At the r2SCAN level, CdZn<sub>2</sub>Se<sub>3</sub> (space group Cc) shows a net magnetic moment μ of 0.00 μB per atom.
At the B3LYP level, Zn<sub>2</sub>SiS<sub>4</sub> (space group I-4) shows a net magnetic moment μ of 0.00 μB per atom.
At the r2SCAN level, Sr<sub>3</sub>Zn<sub>3</sub>In<sub>2</sub> (space group Cmcm) shows a net magnetic moment μ of 0.00 μB per atom.
At the HSE06+D3 level, Sb<sub>2</sub>SeS<sub>2</sub> (space group R-3m) shows a net magnetic moment μ of 0.00 μB per atom.
At the r2SCAN level, Gd<sub>2</sub>HgO<sub>4</sub> (space group P-3m1) shows a net magnetic moment μ of 0.00 μB per atom.
According to HSE06, Sr3Y2Ge3O12 (space group Ia-3d) has a net magnetic moment μ of 0.00 μB per atom.
According to r2SCAN, Li<sub>4</sub>Nb<sub>2</sub>O<sub>5</sub> (space group Cmmm) (remark: the magnetic order is undecided) has a net magnetic moment μ of 0.00 μB per atom.
At the r2SCAN level, GdMoO5 (space group P21/c) (remark: the magnetic order is undecided) shows a net magnetic moment μ of 0.00 μB per atom.
According to r2SCANh, Li2Ti4O9 (space group C2/m) has a net magnetic moment μ of 0.00 μB per atom.
According to r2SCAN, Fe<sub>5</sub>Co<sub>6</sub>Ge (space group Immm) has a net magnetic moment μ of 2.12 μB per atom.
At the r2SCAN+rVV10 level, Ta<sub>2</sub>NiSe<sub>7</sub> (space group C2/m) shows a net magnetic moment μ of 0.00 μB per atom.
At the r2SCAN level, Sc<sub>3</sub>CuGe<sub>3</sub> (space group C2/m) shows a net magnetic moment μ of 0.00 μB per atom.